AlTi3 (I4/mmm, #139), neutral B interstitial defect (B_i), titanium-rich, 36 atoms/cell by rev-vdW-DF2 (remark: doubtful: it includes the strain energy of another functional's geometry) → defect formation energy -0.1 eV
ScTi5N6 (C2/m), S substituting for N (site 2 of 2), 1 in 24 by PET-OMat-S (machine-learned potential) → substitution energy E_sub 2.5 eV
(100) Al3ZnTi2 surface (Cmmm, #65), slab thickness = 5.8 Å by vdW-DF3-opt1 → work function Φ 4.3 eV
Sr2H2BrI (P4mm, #99), neutral I on the Br site (I_Br), relative to the pure elements, supercell of 24 atoms by PET-OMat-S+D3(BJ) (machine-learned potential) → defect formation energy 0.7 eV
MnAl3, (100) film, about 9 Å thick, with In for the outermost Al by HISS → net magnetization 0.7 μB per atom
In3Rh2Ir (Cmmm, #65) by GAM → density of states N(E) averaged over approximately EF ± 0.4 eV 0.365 states/eV per atom
Mo2W2GeSi7 (Cm, #8) by HSE06 → density of states N(E) averaged over approximately EF ± 0.4 eV 0.068 states/eV per atom
(10-11) hcp Al surface (P63/mmc, #194), slab thickness = 6.5 Å by GGA-PBEsol → density of states N(E) averaged over approximately EF ± 0.2 eV 0.462 states/eV per atom
SnAu2Pd3As2 (Cm, #8) by GGA-PBEsol → mean separation ⟨d⟩ between gold and its 9 closest neighbors 2.854 Å, mean separation ⟨d⟩ between palladium and its 9 closest neighbors 2.760 Å
(100) Mg2Si surface (P4/nmm, #129), slab thickness = 10.3 Å by r²SCAN → work function Φ 3.8 eV
Sn3Se3S (P21/m), sheet, 1 layer by rVV10 → computed minimum direct energy gap 0.736 eV
CdSnBi2 (I-42d), (110) surface, 4.7 Å film by HSE06 (remark: doubtful: it includes the strain energy of another functional's geometry) → surface energy γ 0.3 J/m²
(110) IrSbAs surface (P21/c, #14), slab thickness = 8.5 Å by HSEsol → computed Eg 0.0 eV [lab value: bulk IrSbAs (phase not stated): band gap = 0.4 eV (ceramic, approximate thermal gap, sintered sample, data up to 800 K, resistivity versus temperature)]
(001) Sr2NF surface (Fd-3m, #227), slab thickness = 10.6 Å by r2SCAN+D4 → E_vac − E_CBM 1.3 eV
SrThBr6 (Pmma), sheet, 1 layer by r2SCAN+rVV10 → computed minimum direct energy gap 2.947 eV
Ir3W (Pm-3m, #221) by r²SCAN → density of states N(E) averaged over approximately EF ± 0.4 eV 0.721 states/eV per atom